DFT results

When the band of the Si-O stretch of O bonded to Mo and Si (mixed with the Mo-O stretch of O bonded to Mo and Si; one mode per cell) at the reacting site after the step O-MoOCl3* + H2S → O-MoOCl2(SH)* + HCl (earlier: MoOCl4 binds at O-H and loses Cl as HCl) on α-cristobalite SiO2(101) with 4.9 single silanols per nm² (1.6 nm² cell) is calculated with GGA-PBEsol (remark: not checked against measurements; the product may have lower forms), the per-cell infrared absorption intensity for light polarized normal to the surface is 420 km/mol. When the band of the antisymmetric Ge-H stretch of GeH3 bonded to Si (one mode per cell) at the reacting site after the step Ge2H6(g) → GeH3* + GeH3* (at two bonded surface atoms (bare Si and bare Ge)) on H-terminated Si(110) (apart from the reaction site) (in-plane cell area of 1.3 nm²) is calculated with rev-vdW-DF2 (remark: not checked against measurements; the product may have lower forms), the per-cell infrared absorption intensity for light polarized normal to the surface is 0.5 km/mol. When the band of the bend of OH bonded to Ge (2 modes per cell) at the reacting site after the step O-H* + MoO2Cl2 → O-MoO2Cl* + HCl on Ge(100)-(2×1) with 0.5 ML OH and 0.5 ML H (one of each on every dimer, OH all on one side of the row) (in-plane cell area of 1.3 nm²) is calculated with GGA-PBEsol (remark: not checked against measurements; the product may have lower forms), the per-cell infrared absorption intensity for light polarized normal to the surface is 24 km/mol. When the band of the rock of CH3 bonded to Si (mixed with the rock of CH3 bonded to Ru and Si; the higher in wavenumber of 2 such; one mode per cell) at the reacting site before the step SiMe3* → SiMe2* + Me* (earlier: SiMe3(NMe2) dissociates at its bond to NMe2) on clean Ru(0001) (in-plane cell area of 1.0 nm²) is calculated with rev-vdW-DF2 (remark: not checked against measurements), the per-cell infrared absorption intensity for light polarized normal to the surface is 0.0 km/mol. When the band of the antisymmetric Si-N stretch of NH bonded to two Si (one mode per cell) at the reacting site after the step N-H* + Hf(NMe2)4 → N-Hf(NMe2)3* + HNMe2 on β-Si<sub>3</sub>N<sub>4</sub>(0001) with NH<sub>2</sub> and NH coverages of 6.0 and 6.0 nm⁻² (in-plane cell area of 1.5 nm²) is calculated with rev-vdW-DF2 (remark: not checked against measurements; the product may have lower forms), the per-cell infrared absorption intensity for light polarized normal to the surface is 1.9 km/mol. We ran r2SCAN+rVV10 on the band of the Si-O stretch of O bonded to Si and two Zr (mixed with the skeletal bend at Si bonded to three C and O; one mode per cell) at the reacting site after the step O-H* + SiMe3(NMe2) → O-SiMe3* + HNMe2 on hydroxylated (001) surface of monoclinic ZrO<sub>2</sub> with 7.5 bridging OH groups per nm² (in-plane cell area of 1.1 nm²) (remark: not checked against measurements; the product may have lower forms) and found that its per-cell infrared absorption intensity for light polarized normal to the surface is 200 km/mol. When the band of the Hf-O stretch of O bonded to Hf and Si (mixed with the Si-O stretch of O bonded to Hf and Si; motion of the slab's own bonds; one mode per cell) at the reacting site after the step O-H* + HfCl4 → O-HfCl3* + HCl on Si<sub>0.5</sub>Ge<sub>0.5</sub>(100), dimers OH-terminated on Si and H-terminated on Ge, alternating sides along the row (in-plane cell area of 1.2 nm²) is calculated with GGA-PBEsol (remark: not checked against measurements; one random arrangement of the alloy; the product may have lower forms), the per-cell infrared absorption intensity for light polarized normal to the surface is 0.2 km/mol. When the band of the in-plane vibration of H bonded to three Mo (mixed with the up-and-down vibration of H bonded to three Mo; the higher in wavenumber of 2 such; one mode per cell) at the reacting site after the step N2H4 → NHNH2* + H* (N2H4 dissociates at a bond to H) on (2×1)-O on Mo(110), 0.5 ML, threefold hollow adsorption (in-plane cell area of 1.1 nm²) is calculated with rev-vdW-DF2 (remark: not checked against measurements; the product may have lower forms), the per-cell infrared absorption intensity for light polarized normal to the surface is 0.7 km/mol. We ran rev-vdW-DF2 on the band of the rock of CH3 bonded to Al (mixed with the Al-C stretch of CH3 bonded to Al; the 3rd highest in wavenumber of 4 such; one mode per cell) at the reacting site before the step AlMe2* → AlMe* + Me* (earlier: AlMe3 monomer dissociates at its bond to Me) on bare amorphous InGaZnO<sub>4</sub> (in-plane cell area of 1.2 nm²) (remark: not checked against measurements; one small patch, and a learned potential made the glass) and found that its per-cell infrared absorption intensity for light polarized normal to the surface is 1.8 km/mol. When the band of the antisymmetric Mo-F stretch of F bonded to Mo and Rh (the higher in wavenumber of 2 such; one mode per cell) at the reacting site after the step MoF6 → MoF5* + F* on clean Rh(111) (in-plane cell area of 1.0 nm²) is calculated with r2SCAN+rVV10 (remark: not checked against measurements; the product may have lower forms), the per-cell infrared absorption intensity for light polarized normal to the surface is 0.0 km/mol. We ran GGA-PBEsol on the band of the bend of OH bonded to two Hf (the highest in wavenumber of 3 such; 4 modes per cell) on hydroxylated (001) surface of monoclinic HfO<sub>2</sub> with 7.6 bridging OH groups per nm² (in-plane cell area of 1.1 nm²) (remark: not checked against measurements; rough, from few k-points) and found that its total in-plane IR intensity per cell (both components added) is 650 km/mol. When the band of the antisymmetric N-C stretch of CH3 bonded to N (one mode per cell) at the reacting site after the step SiMe3(NMe2) → SiMe3* + NMe2* on α-Al<sub>2</sub>O<sub>3</sub>(0001) surface without adsorbates (in-plane cell area of 1.4 nm²) is calculated with GGA-PBEsol (remark: not checked against measurements; other bonds also changed, which the equation doesn't show; the product may have lower forms), the per-cell infrared absorption intensity for light polarized normal to the surface is 0.7 km/mol.